DFT results

surface reaction Al(C2H5)3Cl* + Rh(PF3)2* ⟶ Al(C2H5)2Cl* + Rh(C2H5)(PF3)2* on the Al/Rh-terminated RhAl(110) slab by RPBE//rev-vdW-DF2 (remark: this method puts whole depositions too far uphill) → ΔE_rxn (species adsorbed separately) -0.02 eV
bare Ru(0001) surface, reaction [C2H5O]* + HfCl4 → Cl* + [C2H5O]HfCl3* at a full inhibitor layer of ethanol (bound by EtOH → C2H5O* + ½ H2; 5.7 per nm²), less one molecule per cell,, cell footprint 1.57 nm² by rev-vdW-DF2//r2SCAN+rVV10 (remark: not checked against measurements; the separated products may be too high) → ΔE_rxn (separated reactants → separated products) -0.86 eV
hydroxylated (101) face of α-cristobalite (SiO2) bearing 4.9 Q³ silanols per nm², etch step (*O)3ZrF + HF(g) + H2O(g) → (*O)2ZrF2···*OH + H2O(g) (HF adding across the Zr-O back bond, with H2O as the proton's relay; Zr in place of the reacting Si atom), computational cell spanning 1.63 nm² in the surface plane by HSE06-D3(BJ)//r2SCAN+rVV10 with a CCSD(T) cluster correction (remark: not checked against measurements) → ΔE (separated reactants → separated products) -0.92 eV, reaction energy from separated reactants to adsorbed products -1.69 eV
bare Mo(110) surface, reaction TiCl2* → TiCl* + Cl* (further dissociation; following TiCl4 → TiCl3* + Cl* and then TiCl3* → TiCl2* + Cl*; the grafted Ti is bonded to four Mo of the surface), cell cross-section 1.12 nm² parallel to the surface by r2SCAN+rVV10 (remark: not checked against measurements; the initial surface has a lower form) → energy change of the reaction 0.12 eV, reaction energy to the product, at the best site found 0.02 eV